Computed values

the RPA on the spins' coupling (on r²SCAN+U's orbitals) predicts that iron(II) oxide (#12) has a FM stabilisation energy in the random-phase approximation (RPA) of -60 meV per magnetic atom. the RPA on the spins' coupling (on r²SCAN+U's orbitals) gives fresnoite-type Cs2V3O8 (remark: too small to rank the orders) a FM stabilisation energy in the random-phase approximation (RPA) of 0.0 meV per magnetic atom. the RPA on the spins' coupling (on r²SCAN+U's orbitals) predicts that NaMnSi2O6 (#15) (remark: too small to rank the orders) has a FM stabilisation energy in the random-phase approximation (RPA) of -2 meV per magnetic atom.